DFT results

GaInSe2 (R3m) (ε_biax = +1% in the (0001) plane) was studied in DFT-LDA, where its lowest optical phonon at the zone centre (negative if imaginary) equals 47.16 cm⁻¹.

Within DFT (PBEsol), InAlNSb (Pmm2) is found to have a lowest optical phonon at the zone centre (negative if imaginary) of 79.14 cm⁻¹.

MgGeN2 (P3m1) (+0.5% biaxial strain in the (0001) plane) was studied in PET-MAD-S 1.6 (machine-learned potential), where its lowest optical phonon at the zone centre (negative if imaginary) equals 173.4 cm⁻¹.

ZnMgO2 (R-3m) was studied in DFT (PBEsol), where its lowest optical phonon at the zone centre (negative if imaginary) equals 164.4 cm⁻¹ and its mean electronic relative permittivity equals 4.030.

Ga2AlSbAs2 (P3m1) (-3% uniaxial strain along [11-20], other dimensions held) was studied in PET-OMat-S+D3(BJ) (machine-learned potential), where its lowest optical phonon at the zone centre (negative if imaginary) equals 42.87 cm⁻¹.

Within DFT (PBE), Hg2Cd4S5Te (P3m1) is found to have a lowest optical phonon at the zone centre (negative if imaginary) of 15.59 cm⁻¹.

Zr2N2O (I4/mmm) (under an applied pressure of 3 GPa) was studied in DFT (PBEsol), where its lowest optical phonon at the zone centre (negative if imaginary) equals 144.9 cm⁻¹.

BiAsSe2Te (R3m) was studied in PBE+D3(BJ), where its lowest optical phonon at the zone centre (negative if imaginary) equals 53.44 cm⁻¹.

MgCN2 (R-3m) was studied in DFT (PBEsol), where its lowest optical phonon at the zone centre (negative if imaginary) equals 257.0 cm⁻¹.

Within DFT (PBEsol), wurtzite SiGe (P6_3mc) (ε_biax = -0.8% in the (0001) plane) is found to have a lowest optical phonon at the zone centre (negative if imaginary) of 69.33 cm⁻¹.

ZnMnC2O6 (R-3) was studied in MACE-MPA-0 (machine-learned potential), where its lowest optical phonon at the zone centre (negative if imaginary) equals 141.9 cm⁻¹.

GaNbC2 (P63mc) (+3% biaxial strain in the (11-20) plane) was studied in DFT (PBEsol), where its lowest optical phonon at the zone centre (negative if imaginary) equals 78.75 cm⁻¹.

Within PBE+D3(BJ), Al2SeS (P-6m2) is found to have a lowest optical phonon at the zone centre (negative if imaginary) of 25.35 cm⁻¹.

Within PBE+D3(BJ), a sheet of HfTe2 (remark: doubtful) is found to have a lowest optical phonon at the zone centre (negative if imaginary) of 93.45 cm⁻¹.

Mg2SnSiO6 (R3) was studied in DFT (r2SCAN), where its lowest optical phonon at the zone centre (negative if imaginary) equals 203.3 cm⁻¹.

Within PET-MAD-S 1.6+D3(BJ) (machine-learned potential), YSc2InN4 (I4/mmm) is found to have a lowest optical phonon at the zone centre (negative if imaginary) of 165.3 cm⁻¹.

AlCu2B2 (Cmmm) was studied in SevenNet-l3i5 (machine-learned potential), where its lowest optical phonon at the zone centre (negative if imaginary) equals 52.71 cm⁻¹.

anatase TiO2 (I4_1/amd) (ε_biax = +1% in the (001) plane) was studied in DFT-LDA, where its lowest optical phonon at the zone centre (negative if imaginary) equals 141.8 cm⁻¹.

Within MACE-MPA-0 (machine-learned potential), HgCdSSe (P3m1) (ε_biax = +2% in the (0001) plane) is found to have a lowest optical phonon at the zone centre (negative if imaginary) of 31.37 cm⁻¹.

fluorite-type CuAl2 (Fm-3m) was studied in PBEsol+D3(BJ), where its lowest optical phonon at the zone centre (negative if imaginary) equals 281.5 cm⁻¹.

Within PET-OMat-S (machine-learned potential), Ag2GaAlTe4 (I-4) is found to have a lowest optical phonon at the zone centre (negative if imaginary) of 29.62 cm⁻¹.

Within DFT (PBEsol), NiRu (P4/mmm) (uniaxial ε_[100] = +3%, ε_⊥ = 0) is found to have a lowest optical phonon at the zone centre (negative if imaginary) of 173.7 cm⁻¹.

Within DFT (r2SCAN), a 2D form of GaTe (in-plane ε_xx = ε_yy = +6%) is found to have a lowest optical phonon at the zone centre (negative if imaginary) of 45.49 cm⁻¹.

Within PBEsol+D3(BJ), Na2HCl (R-3m) is found to have a lowest optical phonon at the zone centre (negative if imaginary) of 143.6 cm⁻¹ and a mean electronic relative permittivity of 2.903.